{"formula": "HfGe₅N₈", "sg": "R-3m, rhombohedral", "case": "P_N (next to 4 Ge), 1/16 substitution", "xc": "GGA-PBEsol", "substitution energy [eV]": 1.92}
{"formula": "K2Sc2As2O", "sg": "I4/mmm", "case": "Sr substituting for K, 1 in 10", "xc": "r²SCAN+D3(BJ)", "substitution energy [eV]": -1.22}
{"formula": "hexagonal gallium sesquisulfide", "sg": "P6₁, hexagonal", "case": "Bi_S (site 3 of 3), 1/18 substitution", "xc": "MS-PBEl", "remark": "doubtful: it includes the strain energy of another functional's geometry", "substitution energy [eV]": 2.22}
{"formula": "Ba₅CrN₅", "sg": "C2/m, monoclinic", "case": "Si_N (site 1 of 3), 1/20 substitution", "xc": "HSE06", "substitution energy [eV]": 2.27}
{"formula": "ScSbTe", "sg": "I4/mmm, tetragonal", "case": "Se_Te, 1/10 substitution", "xc": "PET-MAD-S 1.6 (machine-learned potential)", "substitution energy [eV]": -0.56}
{"formula": "ThMn₁₂", "sg": "I4/mmm, tetragonal", "case": "Mo_Mn (14-fold site), 1/24 substitution", "xc": "GGA-PBEsol", "remark": "doubtful: the cells may be in different spin or electronic states, so their differences needn't come from the stated change", "substitution energy [eV]": 0.00}
{"formula": "Ga₂Al₄N₃As₃", "sg": "P3m1, trigonal", "case": "Te_As (next to 1 Al and 3 Ga), 1/9 substitution", "xc": "PET-MAD-S 1.6 (machine-learned potential)", "substitution energy [eV]": 1.10}
{"formula": "LaPtGe2", "sg": "P21/m", "case": "Ga substituting for Ge (3-fold site), 1 in 16", "xc": "r²SCAN", "substitution energy [eV]": 0.03}
{"formula": "Mg5ZnO6", "sg": "R32", "case": "N substituting for O (site 1 of 3), 1 in 24", "xc": "GGA-PBEsol", "substitution energy [eV]": 5.92}
{"formula": "AgCu₄Zn₈", "sg": "C2/m, monoclinic", "case": "In_Zn (12-fold site), 1/16 substitution", "xc": "PET-MAD-S 1.6 (machine-learned potential)", "substitution energy [eV]": 0.41}
{"formula": "KBrF4", "sg": "I4/mcm", "case": "Cs substituting for K, 1 in 4", "xc": "GGA-PBEsol", "substitution energy [eV]": 0.06}
{"formula": "Ga₂AlPAs₂", "sg": "C2, monoclinic", "case": "Mg_Ga (next to 3 As and 1 P), 1/12 substitution", "xc": "optB86b-vdW", "remark": "doubtful: it includes the strain energy of another functional's geometry", "substitution energy [eV]": 0.48}
{"formula": "PdAuO₂", "sg": "P6₃/mmc, hexagonal", "case": "Ga_Au, 1/8 substitution", "xc": "PET-OMat-S (machine-learned potential)", "substitution energy [eV]": -1.19}
{"formula": "Mg2C", "sg": "Fm-3m", "case": "Mn substituting for Mg, 1 in 32", "xc": "HSE06", "remark": "doubtful: it includes the strain energy of another functional's geometry", "substitution energy [eV]": 0.28}
{"formula": "magnesium germanium arsenide (MgGeAs₂)", "sg": "I-42d, tetragonal", "case": "Si_Ge, 1/8 substitution", "xc": "HSE06", "remark": "doubtful: it includes the strain energy of another functional's geometry", "substitution energy [eV]": -0.21}
{"formula": "1T-vanadium disulfide", "case": "Sb_V, 1/9 substitution", "xc": "r²SCAN", "remark": "doubtful: it includes the strain energy of another functional's geometry", "substitution energy [eV]": 2.45}
{"formula": "MgHgSi2P4", "sg": "I-4", "case": "Ag substituting for Hg, 1 in 5", "xc": "PBEsol+D3(BJ)", "remark": "doubtful: it includes the strain energy of another functional's geometry", "substitution energy [eV]": 0.74}
{"formula": "ordered Mg₇In₀.₅Ga₀.₅", "sg": "P4/mmm, tetragonal", "case": "Al_Ga, 1/4 substitution", "xc": "GGA-PBEsol", "substitution energy [eV]": 0.33}
{"formula": "VPt3Se5Te3", "sg": "P3m1", "case": "S substituting for Te (site 2 of 3), 1 in 9", "xc": "rVV10", "substitution energy [eV]": -0.24}
{"formula": "BaGa₂Se₄", "sg": "Cccm, orthorhombic", "case": "S_Se (site 1 of 2), 1/16 substitution", "xc": "r²SCAN", "substitution energy [eV]": -0.20}
{"formula": "BaH5O3Br", "sg": "P4/nmm", "case": "S substituting for Br, 1 in 4", "xc": "rVV10", "substitution energy [eV]": 2.82}
{"formula": "HfPdSi", "sg": "Pnma, orthorhombic", "case": "As_Si, 1/8 substitution", "xc": "GAM", "substitution energy [eV]": 1.29}
{"formula": "TiNb₄C₄", "sg": "I4/m, tetragonal", "case": "Si_C, 1/16 substitution", "xc": "r²SCAN+D3(BJ)-ATM", "substitution energy [eV]": 3.29}
{"formula": "BiSb₂Te₃", "sg": "P-3m1, trigonal", "case": "S_Te (next to 3 Sb), 1/24 substitution", "xc": "rVV10", "substitution energy [eV]": -0.15}
{"formula": "In₃Se₄", "sg": "R-3m, rhombohedral", "case": "Sr_In (3-fold site), 1/12 substitution", "xc": "PET-OMat-S (machine-learned potential)", "remark": "doubtful: it includes the strain energy of another functional's geometry", "substitution energy [eV]": -2.19}
{"formula": "AgCu₆", "sg": "R-3, rhombohedral", "case": "In_Ag, 1/4 substitution", "xc": "HSE06", "substitution energy [eV]": -0.44}
{"formula": "YSc3In2N6", "sg": "P-3m1", "case": "Pb substituting for In, 1 in 8", "xc": "r²SCAN+SOC", "remark": "doubtful: it includes the strain energy of another functional's geometry", "substitution energy [eV]": 3.09}
{"formula": "HfPd₃", "sg": "Pm-3m, cubic", "case": "Zr_Hf, 1/8 substitution", "xc": "rMS-RPBEl", "remark": "doubtful: it includes the strain energy of another functional's geometry", "substitution energy [eV]": 0.25}
{"formula": "keithconnite (Pd₂₀Te₇)", "case": "Mo_Pd (site 1 of 4), 1/20 substitution", "xc": "PET-MAD-S 1.6 (machine-learned potential)", "substitution energy [eV]": 1.72}
{"formula": "GeCu₂O₄", "sg": "C2/c, monoclinic", "case": "Zn_Ge, 1/4 substitution", "xc": "MS2", "remark": "doubtful: it includes the strain energy of another functional's geometry", "substitution energy [eV]": 2.90}
{"formula": "Mn₂AlSi", "sg": "P4/mmm, tetragonal", "case": "Sb_Si, 1/8 substitution", "xc": "HSE06", "remark": "doubtful: it includes the strain energy of another functional's geometry", "substitution energy [eV]": 1.66}
{"formula": "RuSi₄P₄", "sg": "P1, triclinic", "case": "As_P (site 4 of 4), 1/24 substitution", "xc": "HSE06", "remark": "doubtful: it includes the strain energy of another functional's geometry", "substitution energy [eV]": 0.51}